Simulation summary

With r2SCAN, for the best-conducting or the mean polarisation, we obtain for C$_2$La$_2$N [#141] (remark: above a zero of ε1 at 1.51 eV that is too damped to count) an energy of the lowest plasmon for the best-conducting or the mean polarisation of 11.74 eV.

Calculations on ScW2C3 [P63/mmc] (wavelength: 633, thickness: 10) with PBEsol, for the best-conducting or the mean polarisation (remark: above a zero of ε1 at 1.26 eV that is too damped to count) yield an energy of the lowest plasmon for the best-conducting or the mean polarisation of 22.91 eV.